Formula	Case	Theory	Remark	Core-level Ir 4f7/2 binding energy (from the Fermi level, calibrated to one measured line) [eV]	Core-level Ir 4f7/2 binding-energy shift (relative to the substrate's own line) [eV]
Ir(111)-(2×2) with 0.25 ML of O in fcc sites	surface Ir atom (bonded to 9 Ir, and to Si of the adsorbate; 1.2 Å below the adsorbate-free surface's top heavy atom) beside reacted SiH2Cl2 (split into ClHSi (on Ir and O), OH (with O from the slab, with no bond to the surface) and Cl (on Ir)), coverage = 0.98/nm2	RPBE ΔSCF on r2SCAN+rVV10 geometries	its lab check passed, but had no case like this; other products may be lower	60.56	-0.25